{"compound": "slab model of the monoclinic HfO2 (001) surface (P21/c, free-standing, 6 cation layers)", "system": "2 In_Hf and 1 V_O in a bare 2×1 cell of 53 Å², dopants in the first subsurface cation layer", "method": "one-shot HSE06 on r²SCAN+rVV10 orbitals and geometries", "remark": "not checked against measurements", "E_sol(In) per In, bixbyite In2O3 absorbed, monoclinic HfO2 expelled [eV per In]": 0.913}
{"compound": "slab model of the monoclinic ZrO2 (-111) surface (P21/c, free-standing, 6 cation layers)", "system": "2 substitutional In (Zr site, central layers) and 1 V_O per 44 Å² supercell, clean slab", "method": "r²SCAN+rVV10", "remark": "not checked against measurements", "E_sol(In) per In, bixbyite In2O3 absorbed, monoclinic ZrO2 expelled [eV per In]": 1.045, "absolute change on doping in the vacuum-level difference between the two faces [eV]": 0.12}